Calculated properties

Pnma tin monosulfide (100)/R-3c gallium oxide (10-11) stack
functional: r²SCAN+rVV10
interfacial work of separation: 0.723 J/m^2
closest atomic contact across the interface: 2.16 angstrom
dipole-induced potential shift at the interface: -1.15 eV

P6_3/mmc YCuO2(10-10)/I-42d silica(110)
functional: r²SCAN+rVV10 with HSE06 band edges
valence band step from the substrate to the film: 2.92 eV
conduction band step from the substrate to the film: -0.980 eV

P4/nmm NaMgAs(001)/R3m germanium telluride (11-20)
functional: r²SCAN+rVV10 with HSE06 band edges
valence band step from the substrate to the film: -0.246 eV
conduction band step from the substrate to the film: 0.804 eV

P4/nmm thorium oxyselenide (001)/P-3m1 lanthanum oxysulfide (0001) stack, coincidence cell 2
functional: r²SCAN+rVV10
interfacial work of separation: 0.375 J/m^2
closest atomic contact across the interface: 3.10 angstrom
dipole-induced potential shift at the interface: 0.320 eV